First-principles data

Formula & Space group & Case & Theory & Remark & Result \\
\hline
interstitial H at the metastable form of the Σ5 (310)[001] symmetric tilt grain boundary in θ-CuAl2 & - & one solute atom per 0.91 nm² & RPBE & not checked against measurements; a lower structure may exist & Rice-Wang strengthening energy per solute atom (positive = strengthening, negative = embrittling), solute in its most stable site on either fracture surface -0.45 eV \\
VSi$_{2}$ & P6$_{2}$22 & Va$_{\mathrm{Si}}$ center & PBEsol + dilute-defect thermodynamics & not checked against measurements & low-temperature effective formation energy at exact stoichiometry 2.27 eV \\
InGaZnO$_{4}$ & P2/m & (W$_{\mathrm{In}}$–Va$_{\mathrm{Ga}}$) defect complex, Ga and Zn ordered in rows, charge +2, spin 1, on the In site with 6 O at a mean 2.19 Å, about C1 symmetry, nucleus: W with 7 O at 1.79 to 2.44 Å, part of the defect, 4.5 Å from the atom with the most spin & DD-PBE0 on HSE06 geometries & transition-metal guests' couplings missed their lab check; the isotropic part lacks core polarization & axial part b of the tungsten-183 hyperfine interaction (A∥ = a$_{iso}$ + 2b) 0.03 MHz \\
cubic rocksalt (B1) Al$_{0.67}$Sc$_{0.33}$N with 16.7% indium substitution on the cation sublattice & - & relaxed lattice parameters and positions (zero stress), one Al$_{24}$Sc$_{16}$In$_{8}$N$_{48}$ SQS, no configurational averaging & PBEsol & the same calculation in HSE06 missed its lab check & calculated bandgap energy (counting any defect levels) 1.61 eV \\